According to r2SCAN, Rh2FeV3 (Cmmm) has a V/N of 13.4 Å³ per atom.

According to r2SCAN, InScMnS4 (Imma) has a nearest-neighbour In–S distance of 2.46 angstrom, a nearest-neighbour Mn–S distance of 2.55 angstrom and a nearest-neighbour Sc–S distance of 2.58 angstrom.

At the r2SCAN level, In2Zr (Cmmm) shows a C44 of 53.6 GPa, a C55 of 63.7 GPa and a C66 of 51.5 GPa.

At the r2SCAN+rVV10 level, AgBO2 (silver metaborate) (C2/c) shows a main component V_zz of the EFG tensor at Ag of -13.2 ×10²¹ V/m², a η of the EFG at Ag of 0.80, a main component V_zz of the EFG tensor at B of -0.097 ×10²¹ V/m², a η of the EFG at B of 0.13, a B NQCC (absolute value) of 0.095 MHz and a highest-frequency B NQR line of 0.048 MHz.

At the r2SCAN level, Mg3Ag2Bi (P4/mmm) shows an absorption cross section per particle volume (C_abs/V) for a small sphere immersed in water, 400 to 700 nm of 11 μm²/μm³ and an absorption cross section per particle volume (C_abs/V) for a small sphere immersed in water, 700 to 1350 nm of 2.1 μm²/μm³.

According to r2SCAN, Pt2GdGe2 (P4/nmm) has a number of 4s electrons per germanium atom in filled states of 1.4, an occupied Ge 4s band center relative to the Fermi level of -9.54 eV, a number of 4p electrons per germanium atom in filled states of 2.9 and an occupied Ge 4p band center relative to the Fermi level of -4.15 eV.

At the HSE06 level, In2TbRbI6 (R3) (remark: 4f levels left out) shows a computed minimum direct band gap of 3.18 eV.

According to r2SCAN, Ga3Pt4PdSr2 (P-4m2) has a formation energy of -0.85 eV atom⁻¹.